{"compound": "AlB2-type TaB2", "space_group": "P6/mmm", "method": "r²SCAN, from the optical spectrum", "plasma energy of the free electrons [eV]": 9.28}
{"compound": "cubic CoPbSi", "space_group": "F-43m", "method": "r²SCAN, from the optical spectrum", "plasma energy of the free electrons [eV]": 5.27}
{"compound": "cubic Ti4O3N", "space_group": "Pm-3m", "method": "r²SCAN, from the optical spectrum", "plasma energy of the free electrons [eV]": 6.51}
{"compound": "monoclinic TiTa5C5", "space_group": "C2/m", "method": "r²SCAN, from the optical spectrum", "plasma energy of the free electrons [eV]": 3.94}
{"compound": "orthorhombic Sc3NiSn2", "space_group": "Pnma", "method": "r²SCAN+rVV10, from the optical spectrum", "plasma energy of the free electrons [eV]": 1.47}
{"compound": "orthorhombic TaSe5", "space_group": "Cmcm", "method": "r²SCAN, from the optical spectrum", "plasma energy of the free electrons [eV]": 3.54}
{"compound": "ScZr2In", "space_group": "I4/mmm", "system": "wavelength: 555, thickness: 200", "method": "PBEsol, from the optical spectrum", "plasma energy of the free electrons [eV]": 4.02}
{"compound": "Fe4AlSi3", "space_group": "R3", "method": "r²SCAN, from the optical spectrum", "plasma energy of the free electrons [eV]": 2.52}
{"compound": "Co9Ge4B2", "space_group": "I-42m", "method": "r²SCAN, from the optical spectrum", "plasma energy of the free electrons [eV]": 2.79}
{"compound": "rhombohedral Ti5C4N", "space_group": "R-3m", "method": "r²SCAN+rVV10, from the optical spectrum", "plasma energy of the free electrons [eV]": 4.24}
{"compound": "rock-salt thorium mononitride", "method": "r²SCAN, from the optical spectrum", "plasma energy of the free electrons [eV]": 6.67}
{"compound": "Fe2CoB2", "space_group": "Cmmm", "method": "r²SCAN, from the optical spectrum", "plasma energy of the free electrons [eV]": 5.25}
{"compound": "CuAu2AsSe4", "space_group": "I-4", "method": "r²SCAN, from the optical spectrum", "plasma energy of the free electrons [eV]": 1.91}
{"compound": "Mg2Rh4GaGe", "space_group": "P4/mmm", "method": "r²SCAN, from the optical spectrum", "plasma energy of the free electrons [eV]": 4.61}
{"compound": "tetragonal Sc2Rh5P2", "space_group": "P4/mmm", "method": "r²SCAN+rVV10, from the optical spectrum", "plasma energy of the free electrons [eV]": 3.61}
{"compound": "hexagonal cobalt(II) telluride", "space_group": "P6_3/mmc", "method": "r²SCAN+rVV10, from the optical spectrum", "plasma energy of the free electrons [eV]": 2.10}
{"compound": "orthorhombic HfCoSi", "space_group": "Pnma", "method": "r²SCAN, from the optical spectrum", "plasma energy of the free electrons [eV]": 1.84}
{"compound": "monoclinic La5Te7", "space_group": "C2/m", "method": "r²SCAN, from the optical spectrum", "plasma energy of the free electrons [eV]": 1.57}
{"compound": "L21 Co2NbAl", "method": "r²SCAN, from the optical spectrum", "plasma energy of the free electrons [eV]": 3.04}
{"compound": "trigonal TlSn2Se3", "space_group": "P-3m1", "method": "r²SCAN+rVV10, from the optical spectrum", "plasma energy of the free electrons [eV]": 3.73}
{"compound": "InGe2Te3", "space_group": "Immm", "method": "r²SCAN, from the optical spectrum", "plasma energy of the free electrons [eV]": 4.35}
{"compound": "rhombohedral SrHf3N4", "space_group": "R-3m", "method": "r²SCAN, from the optical spectrum", "plasma energy of the free electrons [eV]": 5.03}
{"compound": "tetragonal Fe5Ge2B", "space_group": "I4/mcm", "method": "r²SCAN, from the optical spectrum", "plasma energy of the free electrons [eV]": 2.94}
{"compound": "tetragonal Sc4IrIn3", "space_group": "P4/mmm", "method": "r²SCAN, from the optical spectrum", "plasma energy of the free electrons [eV]": 3.52}